[HSE06-D3(BJ)//r2SCAN+rVV10] β-ZrF4(-111), reaction Zr* + 4 F* + 2 HCOOH(g) → Zr vacancy + ZrF2(HCOO)2(g) + 2 HF(g) at a top Zr atom (originally bonded to 6 F), 1.80 nm² cell (remark: r2SCAN+rVV10 missed its lab check on which materials etch): total reaction energy per atom removed = 2.85 eV
[RPBE//r2SCAN+rVV10] bulk crystalline InF3 [R-3c], etch reaction InF3(s) + CH4(g) → InF2(CH3)(g) + HF(g) (remark: only r2SCAN+rVV10 has a lab check's verdict): total reaction energy per atom removed = 2.34 eV
[r2SCAN+rVV10] bulk HfF4 [C2/c], etch reaction HfF4(s) + Htfac(g) → HfF3(tfac)(g) + HF(g) (tfac = trifluoroacetylacetonate): total reaction energy per atom removed = 2.54 eV
[r2SCAN+rVV10] bare bixbyite In2O3(111), reaction In* + 3 HCl(g) + 2 PEt3(g) → In vacancy holding 3 H + InCl3(PEt3)2(g) at a top In atom (originally bonded to 5 O), 1.78 nm² cell (remark: not checked against measurements): total reaction energy per atom removed = -4.09 eV
[r2SCAN+rVV10] CdF2 (111) surface, reaction Cd* + 2 F* + CH3COOH(g) → Cd vacancy + CdF(CH3COO)(g) + HF(g) at a top Cd atom (originally bonded to 7 F), cell area 1.50 nm² (remark: this method missed its lab check on which materials etch): total reaction energy per atom removed = 4.43 eV
[HSE06-D3(BJ)//r2SCAN+rVV10] a-Al2O3 surface, F surface density 7.2 nm⁻², reaction Al* + 3 F* + Hhfac(g) → Al vacancy + AlF2(hfac)(g) + HF(g) at a top Al atom (originally bonded to 2 O and 2 F), cell area 1.11 nm² (remark: r2SCAN+rVV10 missed its lab check on which materials etch; one patch of a glass that a learned potential made; the surface is metastable, as it has a lower form): total reaction energy per atom removed = 2.28 eV
[ωB97M-V//r2SCAN+rVV10] a-HfO2 surface, F surface density 6.7 nm⁻², reaction Hf* + 4 F* + pyridine(g) → Hf vacancy + HfF4(py)(g) (py = pyridine) at a top Hf atom (originally bonded to 5 F and 1 O), cell area 1.19 nm² (remark: not checked against measurements; one patch of a glass that a learned potential made; the surface is metastable, as it has a lower form): total reaction energy per atom removed = 3.30 eV
[RPBE//r2SCAN+rVV10] bulk crystalline CoCl2 [R-3m], etch reaction CoCl2(s) + pyridine(g) → CoCl2(py)(g) (py = pyridine) (remark: only r2SCAN+rVV10 has a lab check's verdict): total reaction energy per atom removed = -0.21 eV